cubic O3Y2, Ti_i center by r²SCAN (remark: the spin is unsure; a lower state may be missing) => m_loc(Ti), q = +1, PAW-sphere projection 1.95 μ_B
SiO2 on (001) silicon (model 2), O atom (bonded to 2 Si at 1.62 to 1.64 Å with an angle of 137°; 2.7 Å from the defect's centre; 0.6 Å into the amorphous SiO2 from the interface) at interstitial H (charge +1; 1.9 Å into the Si from the interface) in a stack by HSE06 (remark: one small model of the interface) => IAO partial charge on O in the ground state -0.87 e
the gas-phase dissociative electron attachment e⁻ + InCl2(NH2) → InCl(NH2)⁻ + Cl by PBE0-D3(BJ)//ωB97X-D3(BJ) (remark: not checked against measurements) => 0 K thermochemical limit for the reaction 1.32 eV
gaseous AgCl(PH3)⁺, doublet, cation of: chloro(phosphine)silver by ωB97X-D3(BJ) => Hirshfeld charge on Ag 0.41 e, Hirshfeld charge on Cl 0.22 e, Hirshfeld charge on PH3 0.37 e, Hirshfeld spin population on the Ag atom 0.06, Hirshfeld spin population on the Cl atom 0.93, Hirshfeld spin population on the PH₃ ligand 0.00